Computed values

Within DD-PBE0 on HSE06 geometries, Ca on Hf's site next to Ta on Hf's site in monoclinic HfO2 in P21/c (charge -2, spin 1/2, about C1 symmetry, nucleus: O with 3 Hf at 2.09 to 2.29 Å and 1 Ta at 2.26 Å, 2.26 Å from the atom with the most spin) is found to have an isotropic ¹⁷O hyperfine coupling a of -0.04 MHz, an axial ¹⁷O hyperfine coupling b (A∥ = a + 2b) of -3.84 MHz, a quadrupole coupling eQVzz/h of ¹⁷O of -1.07 MHz and a net spin on the atom (in its Voronoi cell) of 0.041 electrons.
The reaction Ge-O-H* + SiH(NMe2)3 → Ge-O-SiH(NMe2)2* + HNMe2 (next cycle's ligand exchange; following O-H* + GeCl4 → O-GeCl3* + HCl and then O-GeCl3* + H2O → O-GeCl2(OH)* + HCl and then O-GeCl2(OH)* + H2O → O-GeCl(OH)2* + HCl and then O-GeCl(OH)2* + H2O → O-Ge(OH)3* + HCl; the grafted Ge is bonded to one O of the surface) on α-cristobalite SiO2(101) with 4.9 single silanols per nm² (1.63 nm² cell) was studied in r2SCAN+rVV10, where its calculated gap of the thin slab with its surface states (before the step) equals 6.47 eV and its calculated gap of the thin slab with its surface states (after the step, with any gaseous product gone) equals 4.18 eV.
An O atom (bonded to 4 In; to 3 In and 1 Ga without the defect; 2.18 Å from the defect) at an O vacancy with one H 2.8 Å away (charge -1; as H on metal; the missing O was bonded to 3 In and 1 Ga; the metals nearest to the vacant site are Ga at 1.4 Å, In at 2.0 Å, In at 2.5 Å, In at 3.6 Å and Ga at 3.9 Å) in amorphous In-Ga-Zn oxide (In:Ga:Zn = 3:1:1) was studied in HSE06 on r2SCAN geometries (remark: such values missed their lab check; a learned potential made the glass; metals trap two of the electrons, and in HSE06 such forms are almost never as stable as charge +1), where its quadrupole coupling C_Q of ¹⁷O equals 3.64 MHz.
Within harmonic transition-state theory on optB88-vdW//rev-vdW-DF2, the reaction HCOOH* → CHOH* + O* on Ru(10-15) precovered with 0.6 cymene per nm² (1.69 nm² cell, cymene: p-cymene) (remark: the same calculation in rev-vdW-DF2 missed its lab check on clean surfaces' barriers; the barrier may be far too high, as the path may not begin at the reactant's lowest pose; the search may have missed a lower arrangement of the layer) is found to have a log10 of the backward rate constant in s⁻¹ (300 °C, per site at unit coverages) of -0.6.
N on B's site in h-BN in P63/mmc (net spin 1 μB at charge +1 and 0 μB at charge 0) was studied in HISS (remark: this method missed its lab check), where its transition level above valence band (+1/0) equals 2.43 eV and its transition level below conduction band (+1/0) equals 3.82 eV.
Within r2SCAN+rVV10, the band of the skeletal bend at Mo bonded to Cl and three O (mixed with the skeletal bend at In bonded to six O; In-O stretch of O bonded to In and Mo; 2 modes per cell) at the reacting site after the step O-H* + MoO2Cl2 → O-MoO2Cl* + HCl on hydroxylated bixbyite In₂O₃(111) slab carrying 3.4 bridge-bonded OH per nm² (1.8 nm² cell) (remark: such values missed their lab check in r2SCAN+rVV10; the product may have lower forms) is found to have a harmonic wavenumber of the band's lowest mode of 335 cm-1 and a harmonic wavenumber of the band's highest mode of 339 cm-1.
the aqueous cleavage of the Ge-Ge bond of GeH-Ge at a corner of a ten-atom cage cut from germanium and capped with H, as on a (111) face (a cluster model of germanium) by HF2⁻ (3 further explicit waters, etchant at 1 mol/L, direct path with no adduct) was studied in ωB97M-V/SMD//B3LYP-D4 (remark: this method missed its lab check; rough, as its top isn't a saddle; ωB97M-V's barriers for Ge and SiGe are far above those from measured etch rates), where its gas-phase electronic part of the Gibbs energy barrier at 25 °C equals 9.2 kJ/mol, its continuum solvation part of the Gibbs energy barrier at 25 °C equals 87.4 kJ/mol, its zero-point part of the Gibbs energy barrier at 25 °C equals 1.0 kJ/mol, its thermal enthalpy part of the Gibbs energy barrier at 25 °C equals 3.7 kJ/mol and its entropic (-TΔS) part of the Gibbs energy barrier at 25 °C equals 47.0 kJ/mol.
The Al_Y-Si_Y complex in cubic Y₂O₃ (charge +1, C1 symmetry, local vibrational mode: the 4th highest of 5, mainly a stretch of O-Si) was studied in r2SCAN meta-GGA (remark: its lab check passed, but had no case like this), where its isotope shift of the harmonic wavenumber (³⁰Si in place of ²⁸Si at the defect's Si) equals -5.2 cm-1 and its isotope shift of the harmonic wavenumber (¹⁸O in place of ¹⁶O at an O 1.69 Å from the defect's Si) equals -20.7 cm-1.
Within rev-vdW-DF2, an ordered monolayer of the alcohol C10H5F17O (R-OH → RO* + ½ H2, R = 1H,1H,2H,2H-perfluorodecyl) on bare (111)-oriented iridium surface (2.62 molecules per nm², 1 per cell) (remark: this kind of calculation missed its lab check; such tilts were far too large) is found to have a tilt of the tails from the surface normal of 48 degrees.
Within ωB97X-D3(BJ), RuCl₄ + (CH₃)₂NNH₂ → Ru(CH₃N(CH₃)NH)Cl₃ + HCl (protonolysis, gas phase) (remark: a ground state's spin is unsure) is found to have an activation entropy at 298 K and 1 bar (from separated reactants, singlet path) of -191.9 J/(mol K) and a zero-point contribution to the activation enthalpy (from separated reactants, singlet path) of -4.0 kJ/mol.
Within r2SCAN+rVV10, a single F adatom on Re(0001) (remark: this method missed its lab check on barriers; a lower route may have been missed) is found to have a hopping diffusion barrier in the easiest direction of 0.312 eV.
Within optB86b-vdW, an antiparallel bilayer of CdI2-type ZnCl2 on GaS sliding from AbbA BaC to AbbA CbA stacking (sites lettered from the bottom, anions in capitals, strained to a common lattice) (remark: not checked against measurements) is found to have a lattice constant of 3.573 Å, a change in the electrostatic potential step (vacuum above minus below) of 12.1 mV, a switchable 2D polarization (half the magnitude of the change in the vertical dipole per area) of 0.054 pC/m and a peak interlayer shear stress (out of AbbA CbA stacking) of 257 MPa.